{"formula": "palladinite (palladous oxide)", "xc": "r2SCAN meta-GGA", "CIE 1976 lightness": 69, "CIELAB red-green coordinate a*": -3, "CIELAB b* (+ yellow, − blue)": -3, "CIE 1976 a,b chroma": 4}
{"formula": "Ca2Ag4Al5", "sg": "Fmmm", "xc": "r2SCAN meta-GGA", "CIE 1976 lightness": 81, "CIELAB red-green coordinate a*": 1, "CIELAB b* (+ yellow, − blue)": 0.00, "CIE 1976 a,b chroma": 1}
{"formula": "Mo3 V2 W1", "sg": "Cmmm", "xc": "r2SCAN meta-GGA", "CIE 1976 lightness": 81, "CIELAB red-green coordinate a*": 0.00, "CIELAB b* (+ yellow, − blue)": 1, "CIE 1976 a,b chroma": 1}
{"formula": "Ag1 Al3 La2", "sg": "P6_3/mmc", "xc": "r2SCAN meta-GGA", "CIE 1976 lightness": 83, "CIELAB red-green coordinate a*": -3, "CIELAB b* (+ yellow, − blue)": 2, "CIE 1976 a,b chroma": 3}
{"formula": "Ce1 Rh2 Si1", "sg": "Cmcm", "xc": "r2SCAN meta-GGA", "CIE 1976 lightness": 78, "CIELAB red-green coordinate a*": 0.00, "CIELAB b* (+ yellow, − blue)": -1, "CIE 1976 a,b chroma": 1}
{"formula": "Mg14 Si1 Y1", "sg": "Amm2", "xc": "r2SCAN meta-GGA", "CIE 1976 lightness": 92, "CIELAB red-green coordinate a*": -1, "CIELAB b* (+ yellow, − blue)": 0.00, "CIE 1976 a,b chroma": 1}
{"formula": "Ag1 Al3 Zn6", "sg": "P-3m1", "xc": "r2SCAN meta-GGA", "CIE 1976 lightness": 93, "CIELAB red-green coordinate a*": 1, "CIELAB b* (+ yellow, − blue)": 0.00, "CIE 1976 a,b chroma": 1}
{"formula": "L10 CuAu", "sg": "P4/mmm", "xc": "r2SCAN meta-GGA", "CIE 1976 lightness": 84, "CIELAB red-green coordinate a*": 1, "CIELAB b* (+ yellow, − blue)": 11, "CIE 1976 a,b chroma": 11}